DFT results

Q: What does PBE give for Fe3Mn in P4/mmm, tetragonal?
A: The density of states within about 0.2 eV of the Fermi energy is 0.978 states/eV per atom, the ⟨v_F⟩ is 2.520 10⁵ m/s, the spin polarization around the Fermi energy is 43.23 % and the highest spin magnetic moment among all atomic sites is 2.394 μB.

In the lab, K2Si4O9 (phase not stated) shows a density of 2.335 g/cm³.
Task: estimate the PBEsol result for K2Si4O9 in P-1, triclinic.
Answer: lattice parameter a 4.968 angstrom, lattice parameter b 8.397 angstrom, c-axis length 12.26 angstrom, ρ_calc 2.307 g/cm³, avg. NN distance r_NN 1.750 angstrom and shortest K–X distance (X in the first shell) 2.662 angstrom

Task: estimate the PBEsol result for NiRu6Mo3 in P3m1, trigonal (+1.5% uniaxial strain along [1-100]).
Answer: volume 13.8 Å³ per atom

Task: estimate the PET-OMAD-S (machine-learned potential) result for Zn5Sb in R32, rhombohedral.
Answer: ΔE_f 0.10 eV/atom

Task: estimate the PET-OMat-S (machine-learned potential) result for Al2BiScO6 in R3, rhombohedral.
Answer: volume 10.7 Å³ per atom

As measured, unstrained Se (trigonal, P3121) has a hole mass of 1.4 m_e (density-of-states).
Task: estimate the PBE+D3(BJ) result for trigonal Se in P3221, trigonal (+0.8% biaxial strain in the (0001) plane).
Answer: hole conductivity effective mass (directional harmonic mean) 0.245 m0, strain energy per atom 0.200 meV atom⁻¹ and mean in-plane stress σ_∥ (positive = tensile) 0.229 GPa

Q: What does PBE give for GaYN2 in R-3m, rhombohedral?
A: The ΔE_f is -0.76 eV/atom.

Q: What does r²SCAN give for MoVGeSi3 in Amm2, orthorhombic (at 3 GPa)?
A: The density of states within about 0.2 eV of the Fermi energy is 0.340 states/eV per atom.